Simulation summary

1. Y$_3$ZnHgIn intermetallic (I4/mmm, no. 139): LDA (remark: doubtful: it includes the strain energy of another functional's geometry) formation enthalpy -0.5 eV atom⁻¹
2. LaRh$_2$GeP (I4mm, no. 107): PBEsol elastic modulus C$_{33}$ 194.1 GPa, elastic modulus C$_{44}$ 91.62 GPa, ħω_p (directional average) 3.645 eV, free-carrier plasma energy in the ab plane 3.191 eV, Drude plasma frequency for light polarized along c 4.416 eV, ρ$_{0λ}$ averaged over transport directions 14.72 10⁻¹⁶ Ω m²
3. O1-NiO$_2$ (P$\bar{3}$m1, no. 164): r2SCAN+D3(BJ) calculated lowest direct bandgap 1.399 eV
4. cesium calcium chloride Cs$_2$CaCl$_4$ (I4/mmm, no. 139): PBEsol+D3 cell volume per atom 34 Å³/atom
5. NaH2N (P-421m), -0.5% biaxial strain in the (001) plane: rVV10 minimum optical phonon frequency ω$_{min}$ at the Γ point (imaginary modes negative) 137.3 cm^-1
6. B2NP (P-4m2): PET-OMat-S (machine-learned potential) (remark: without LO-TO splitting) top zone-centre optical mode 942 cm^-1
7. V$_8$NiPd$_3$ intermetallic (C2/m, no. 12): PBEsol formation enthalpy -0.2 eV atom⁻¹
8. MgGeO3 (P21/m): PBEsol (remark: doubtful: it includes the strain energy of another functional's geometry) formation enthalpy -2.0 eV atom⁻¹; vs experiment: MgGeO3 (phase not stated): formation enthalpy -1208.3 kJ/mol (298 K)
9. NaRbSeO$_4$ (I$\bar{4}$, no. 82): r²SCAN cell volume per atom 22 Å³/atom
10. CaMn$_2$Sn$_2$ intermetallic (I4/mmm, no. 139), on the lattice of BaMn2Sn2: PBEsol+DMFT maximum PM-phase persistent d-shell moment 3.597 Bohr magnetons, maximum short-time (τ = 0) d-shell moment 3.716 Bohr magnetons
11. SrMg$_5$ intermetallic (P6/mmm, no. 191): PET-OMat-S (machine-learned potential) B$_0$ 29 GPa
12. Ba2PdPtH8 (C2/m): PBEsol static k value 12